First-principles data

Formula & Symmetry & Case & Functional & Defect's donor level, below the conduction-band bottom [eV] & Defect's acceptor level, above the valence-band top [eV] & Defect's deepest level, from the nearer band edge [eV] \\
\hline
In4GeS4 & No. 205 & germanium-site vanadium & r2SCAN, against HSE06's band edges & 1.23 & 1.82 & 0.79 \\
BeZnGe2As4 & I-42m & Co on Ge's site & r2SCAN, against HSE06's band edges & 0.30 & 0.28 & 0.18 \\
Si2ON2 & No. 36 & point defect Al_i & r2SCAN, against HSE06's band edges & 1.81 & 4.80 & 2.74 \\
Al2HfO5 & Cmcm & Co on Al's site & r2SCAN, against HSE06's band edges & 4.66 & 2.76 & 2.76 \\